First-principles data

DFT (PBE) gives a (100)-oriented surface of GePt₂Si in Pmn2₁ (7.3 Å thick film) a mean NN distance of 2.421 Å, a height difference between the highest and lowest nuclei in the film of 5.890 Å and a shortest interatomic distance d_min of 2.358 Å.
DFT (PBEsol) predicts that a (110)-oriented surface of LaN₂OTa in Fmmm (8.4 Å thick film) has a mean NN distance of 2.061 Å, a height difference between the highest and lowest nuclei in the film of 7.454 Å and a shortest interatomic distance d_min of 1.872 Å.
rVV10 predicts that a two-dimensional crystal of orthorhombic SeSn in Pnma (2L) has a mean NN distance of 2.779 Å, a z_max − z_min of the atomic positions of 8.854 Å and a mean layer spacing of 5.928 Å.
DFT (PBEsol) predicts that a (112̄0)-oriented surface of hexagonal close-packed Re (6.9 Å thick film) has a mean NN distance of 2.560 Å, a height difference between the highest and lowest nuclei in the film of 5.241 Å and a shortest interatomic distance d_min of 2.545 Å.
DFT (PBE) predicts that a (010)-oriented surface of HfSi₄Ti in Amm2 (5.4 Å thick film) has a mean NN distance of 2.521 Å, a height difference between the highest and lowest nuclei in the film of 3.877 Å and a shortest interatomic distance d_min of 2.369 Å.
DFT (PBE) predicts that the (11-20) surface of In2PAs in P3m1 (8.6 Å film) has a mean NN distance of 2.576 Å, a height difference between the highest and lowest nuclei in the film of 7.096 Å and a shortest interatomic distance d_min of 2.525 Å.
DFT (r2SCAN) predicts that a (010)-oriented surface of O₃PbS in P2₁/m (8.0 Å thick film) has a mean NN distance of 1.728 Å, a height difference between the highest and lowest nuclei in the film of 7.582 Å and a shortest interatomic distance d_min of 1.511 Å.
DFT (PBEsol) predicts that a (010)-oriented surface of NbO₅V in Cm (3.7 Å thick film) has a mean NN distance of 1.742 Å, a height difference between the highest and lowest nuclei in the film of 2.745 Å and a shortest interatomic distance d_min of 1.610 Å.
DFT (PBE) gives a (112̄0)-oriented surface of ferroelectric LiNbO₃ in R3c (5.2 Å thick film) a mean NN distance of 1.878 Å, a height difference between the highest and lowest nuclei in the film of 4.408 Å and a shortest interatomic distance d_min of 1.781 Å.
DFT (PBEsol) predicts that a (010)-oriented surface of As₃PTa₂ in Cm (8.3 Å thick film) has a mean NN distance of 2.521 Å, a height difference between the highest and lowest nuclei in the film of 6.927 Å and a shortest interatomic distance d_min of 2.410 Å.
DFT (LDA) gives the (010) surface of Ge2Sb2Se5 in Cm (11.2 Å film) a mean NN distance of 2.581 Å, a height difference between the highest and lowest nuclei in the film of 8.694 Å and a shortest interatomic distance d_min of 2.517 Å.
DFT (r2SCAN) gives a (001)-oriented surface of scheelite-type AsO₄Y (5.6 Å thick film) a mean NN distance of 1.797 Å, a height difference between the highest and lowest nuclei in the film of 4.588 Å and a shortest interatomic distance d_min of 1.692 Å.